Calculated properties

## K2SCl4Br2 (I4/m)
HSEsol results
calculated E_g^dir: 2.906 eV